Simulation summary

ZrSi2 (space group Cmcm), +2.25% uniaxial strain along [100], other dimensions held by DFT (PBEsol) → spectral reflectance at 589 nm 54.77 %, real part of the complex refractive index at 589 nm 4.429, k at 589 nm 3.114, real part of the complex refractive index at 193 nm 1.464, k at 193 nm 3.005; vs experimental value: unstrained ZrSi2 (Cmcm): refractive index = 3.544
Ir4Rh5Ni (space group P4/mmm), -1.5% uniaxial deformation along [001] by MACE-MPA-0 (machine-learned potential) → strain energy per atom 3.182 meV/atom, σ (uniaxial, tension positive) -4.899 GPa